First-principles data

## surface step Ir(CH2CHCH2)3* + O* → Ir(CH2CHCH2)2* + CH2CH(CH2)O* on an Ir(211) slab carrying 7.7 preadsorbed O atoms per nm², surface cell area 1.82 nm²
optB88-vdW//rev-vdW-DF2 results
remark: the same calculation in rev-vdW-DF2 missed its lab check on clean surfaces' barriers; the barrier may be too low, as DFT didn't follow the whole path; DFT didn't follow the whole path
energy barrier measured from the isolated adsorbed reactants: 2.94 eV

## reaction of Al(CH3CH(CH2)CH3)2* with TiI4* to form Al(CH3CH(CH2)CH3)2I* and TiI3* on Al-terminated Al3Ti(110)
rev-vdW-DF2 results
remark: this method missed its lab check
energy barrier measured from the isolated adsorbed reactants: 0.63 eV

## TaF5* + Al* → TaF4* + AlF* step on Al-terminated Al3Ta(110) bearing an Al precoverage of 17.2 atoms per nm², surface cell area 1.4 nm²
RPBE//rev-vdW-DF2 results
remark: the barrier may be too low, as DFT didn't follow the whole path; a lower minimum lies just before the saddle; DFT didn't follow the whole path
energy barrier measured from the isolated adsorbed reactants: 0.47 eV

## *RuF5 + *AlCl2 → *RuF4 + *AlCl2F on the mixed Al/Ru-terminated RuAl(110) surface
optB88-vdW//rev-vdW-DF2 results
remark: the same calculation in rev-vdW-DF2 missed its lab check
energy barrier measured from the isolated adsorbed reactants: 0.42 eV

## surface reaction HI* + O* → OH* + I* on the Co/Si-terminated CoSi2(110) surface
RPBE//rev-vdW-DF2 results
remark: a lower minimum lies just before the saddle; the top lies below the separated reactants or products
energy barrier measured from the isolated adsorbed reactants: -0.01 eV

## step AlH3I* + Cu* -> AlH2I* + CuH* over Al/Cu-terminated η2-CuAl(001), axes b < c < a
r2SCAN+rVV10//rev-vdW-DF2 results
remark: the same calculation in rev-vdW-DF2 missed its lab check; the saddle is only one stage's, and another may be higher; DFT didn't follow the whole path
energy barrier measured from the isolated adsorbed reactants: 0.42 eV

## reaction HF* + O* → OH* + F* on Al/Cu-terminated θ-CuAl2(101)
r2SCAN+rVV10//rev-vdW-DF2 results
remark: the same calculation in rev-vdW-DF2 missed its lab check; the top lies below the separated reactants or products
energy barrier measured from the isolated adsorbed reactants: -0.11 eV

## CH2CH* + O* -> C2H2* + OH* on Rh (100)
r2SCAN+rVV10//rev-vdW-DF2 results
remark: the same calculation in rev-vdW-DF2 missed its lab check; a lower path, on which other bonds change too, may exist
energy barrier measured from the isolated adsorbed reactants: 1.24 eV